Simulation summary

Fe8Hf3Mo [R3m, #160] by DFT (r2SCAN) → Hf 5d PDOS per atom integrated over occupied states 3.2, EF-referenced center of mass of the occupied Hf 5d partial DOS -2.41 eV, Mo 4d PDOS per atom integrated over occupied states 5.4, EF-referenced center of mass of the occupied Mo 4d partial DOS -1.88 eV, Fe 3d PDOS per atom integrated over occupied states 6.7, EF-referenced center of mass of the occupied Fe 3d partial DOS -2.53 eV
BaIn2Ni [Cmcm, #63] by DFT (r2SCAN) → In 5p PDOS per atom integrated over occupied states 2.5, EF-referenced center of mass of the occupied In 5p partial DOS -2.48 eV
Hf3MgPd12 [P4/mmm, #123] by DFT (r2SCAN) → Hf 5d PDOS per atom integrated over occupied states 2.7, EF-referenced center of mass of the occupied Hf 5d partial DOS -3.22 eV, Pd 4d PDOS per atom integrated over occupied states 9.3, EF-referenced center of mass of the occupied Pd 4d partial DOS -2.98 eV
AgBiCl4 [C2/c, #15] by r2SCAN+rVV10 → Ag 4d PDOS per atom integrated over occupied states 9.9, occupied Ag 4d band center relative to the valence band maximum -1.54 eV, Bi 6s PDOS per atom integrated over occupied states 2.0, occupied Bi 6s band center relative to the valence band maximum -9.52 eV, Bi 6p PDOS per atom integrated over occupied states 1.8, Cl 3p PDOS per atom integrated over occupied states 5.5
CaIn6 [P4/nbm, #125] by DFT (r2SCAN) → In 5s PDOS per atom integrated over occupied states 1.2, EF-referenced center of mass of the occupied In 5s partial DOS -5.34 eV, In 5p PDOS per atom integrated over occupied states 2.1, EF-referenced center of mass of the occupied In 5p partial DOS -3.01 eV
Mg2InN [Cmcm] by DFT (r2SCAN) → In 5s PDOS per atom integrated over occupied states 1.3, EF-referenced center of mass of the occupied In 5s partial DOS -5.58 eV, In 5p PDOS per atom integrated over occupied states 2.4, EF-referenced center of mass of the occupied In 5p partial DOS -2.89 eV, N 2p PDOS per atom integrated over occupied states 5.0, EF-referenced center of mass of the occupied N 2p partial DOS -3.22 eV
Ag8Cu [Immm, #71] by DFT (r2SCAN) → Cu 3d PDOS per atom integrated over occupied states 9.8, EF-referenced center of mass of the occupied Cu 3d partial DOS -2.36 eV, Ag 4d PDOS per atom integrated over occupied states 9.9, EF-referenced center of mass of the occupied Ag 4d partial DOS -4.82 eV
As2BiLa4P [P2/m, #10] by r2SCAN+rVV10 → La 5d PDOS per atom integrated over occupied states 1.9, La 4f PDOS per atom integrated over occupied states 0.2, EF-referenced center of mass of the occupied La 4f partial DOS -1.21 eV, Bi 6s PDOS per atom integrated over occupied states 1.5, EF-referenced center of mass of the occupied Bi 6s partial DOS -10.01 eV, Bi 6p PDOS per atom integrated over occupied states 3.7
ScNb5C6 [C2/m] by DFT (r2SCAN) → Sc 3d PDOS per atom integrated over occupied states 1.9, Nb 4d PDOS per atom integrated over occupied states 3.8, C 2p PDOS per atom integrated over occupied states 3.3, EF-referenced center of mass of the occupied C 2p partial DOS -4.08 eV
Ca2FeSbO6 [I4/m] by r2SCAN+U → Fe 3d PDOS per atom integrated over occupied states 5.6, occupied Fe 3d band center relative to the valence band maximum -5.62 eV, Sb 5s PDOS per atom integrated over occupied states 0.6, occupied Sb 5s band center relative to the valence band maximum -8.24 eV, Sb 5p PDOS per atom integrated over occupied states 1.0, occupied Sb 5p band center relative to the valence band maximum -4.85 eV
CaO8S2Zn [C2/m, #12] by DFT (r2SCAN) → Zn 3d PDOS per atom integrated over occupied states 10, occupied Zn 3d band center relative to the valence band maximum -3.86 eV, S 3p PDOS per atom integrated over occupied states 1.2, occupied S 3p band center relative to the valence band maximum -6.23 eV, O 2p PDOS per atom integrated over occupied states 5.0, occupied O 2p band center relative to the valence band maximum -3.02 eV
LaZnNiFeO6 [Cm] by r2SCAN+U → Ni 3d PDOS per atom integrated over occupied states 8.1, EF-referenced center of mass of the occupied Ni 3d partial DOS -3.56 eV, Fe 3d PDOS per atom integrated over occupied states 5.6, EF-referenced center of mass of the occupied Fe 3d partial DOS -6.14 eV, O 2p PDOS per atom integrated over occupied states 5.0, EF-referenced center of mass of the occupied O 2p partial DOS -3.06 eV
K4AuHI2 [P2/m] by r2SCAN+rVV10 → I 5p PDOS per atom integrated over occupied states 5.7, occupied I 5p band center relative to the valence band maximum -1.43 eV
BiC2O6Sr [C2/c, #15] by DFT (r2SCAN) → Bi 6s PDOS per atom integrated over occupied states 1.9, EF-referenced center of mass of the occupied Bi 6s partial DOS -10.85 eV, Bi 6p PDOS per atom integrated over occupied states 1.8, EF-referenced center of mass of the occupied Bi 6p partial DOS -3.88 eV, C 2p PDOS per atom integrated over occupied states 1.4, EF-referenced center of mass of the occupied C 2p partial DOS -8.25 eV
AgInSc [P-62m, #189] by DFT (r2SCAN) → Sc 3d PDOS per atom integrated over occupied states 1.8, EF-referenced center of mass of the occupied Sc 3d partial DOS -1.81 eV, Ag 4d PDOS per atom integrated over occupied states 9.7, EF-referenced center of mass of the occupied Ag 4d partial DOS -5.62 eV, In 5s PDOS per atom integrated over occupied states 1.3, EF-referenced center of mass of the occupied In 5s partial DOS -6.12 eV
Ca2Ge2Mg [P4/mbm, #127] by DFT (r2SCAN) → Ge 4s PDOS per atom integrated over occupied states 1.7, EF-referenced center of mass of the occupied Ge 4s partial DOS -8.13 eV, Ge 4p PDOS per atom integrated over occupied states 3.8, EF-referenced center of mass of the occupied Ge 4p partial DOS -1.97 eV
BiC2SSc4 [P-6m2, #187] by DFT (r2SCAN) → Bi 6p PDOS per atom integrated over occupied states 3.6, EF-referenced center of mass of the occupied Bi 6p partial DOS -3.17 eV, S 3p PDOS per atom integrated over occupied states 4.8, EF-referenced center of mass of the occupied S 3p partial DOS -4.34 eV
C6H4BrCu2N5 [Cc, #9] by r2SCAN+rVV10 → H 1s PDOS per atom integrated over occupied states 0.6, occupied H 1s band center relative to the valence band maximum -7.16 eV, Br 4p PDOS per atom integrated over occupied states 5.6, occupied Br 4p band center relative to the valence band maximum -3.02 eV
GaI6In3Tl2 [C2/m, #12] by r2SCAN+rVV10 → Ga 4s PDOS per atom integrated over occupied states 2.0, occupied Ga 4s band center relative to the valence band maximum -4.07 eV, Ga 4p PDOS per atom integrated over occupied states 1.0, I 5p PDOS per atom integrated over occupied states 5.2, occupied I 5p band center relative to the valence band maximum -2.57 eV
Ca7Ge6 [Pnma, #62] by DFT (r2SCAN) → Ge 4s PDOS per atom integrated over occupied states 1.6, EF-referenced center of mass of the occupied Ge 4s partial DOS -7.89 eV, Ge 4p PDOS per atom integrated over occupied states 3.8, EF-referenced center of mass of the occupied Ge 4p partial DOS -1.72 eV
MnAu6 [P4/mmm] by DFT (r2SCAN) → Mn 3d PDOS per atom integrated over occupied states 5.4, EF-referenced center of mass of the occupied Mn 3d partial DOS -3.62 eV, Au 5d PDOS per atom integrated over occupied states 9.7, EF-referenced center of mass of the occupied Au 5d partial DOS -4.35 eV
CdO8Tc2 [P-3m1, #164] by r2SCAN+rVV10 → Cd 4d PDOS per atom integrated over occupied states 9.9, occupied Cd 4d band center relative to the valence band maximum -5.48 eV, Tc 4d PDOS per atom integrated over occupied states 4.2, occupied Tc 4d band center relative to the valence band maximum -4.13 eV, O 2p PDOS per atom integrated over occupied states 4.7, occupied O 2p band center relative to the valence band maximum -1.78 eV
Fe2PPd [Cmcm, #63] by DFT (r2SCAN) → Fe 3d PDOS per atom integrated over occupied states 6.7, EF-referenced center of mass of the occupied Fe 3d partial DOS -2.68 eV, Pd 4d PDOS per atom integrated over occupied states 9.2, EF-referenced center of mass of the occupied Pd 4d partial DOS -3.42 eV, P 3p PDOS per atom integrated over occupied states 3.9, EF-referenced center of mass of the occupied P 3p partial DOS -5.41 eV
PbRb2Te2 [P2_1/c, #14] by r2SCAN+rVV10 → Rb 4p PDOS per atom integrated over occupied states 6.0, occupied Rb 4p band center relative to the valence band maximum -11.56 eV, Pb 6s PDOS per atom integrated over occupied states 1.9, occupied Pb 6s band center relative to the valence band maximum -7.83 eV, Pb 6p PDOS per atom integrated over occupied states 2.0, Te 5s PDOS per atom integrated over occupied states 1.8